Calculated properties

DFT (r2SCAN) predicts that Ba₃ZrSn₂O₉ (P4/mmm) has a volume of 14 Å³ per atom.
DFT (PBE) predicts that GeSi₅C₅Sn (R3) ((0001) in-plane biaxial strain of +2%, no out-of-plane cell relaxation) has an electron effective mass of 0.37 electron masses.
PET-OMAD-S (machine-learned potential) predicts that ZnSnO₃ (R3c) ((0001) in-plane biaxial strain of -3.6%) has a volume of 11 Å³ per atom.
DFT (PBE) predicts that BaLaAg₁₀ (Pmmm) has a formation energy of -0.1 eV per atom.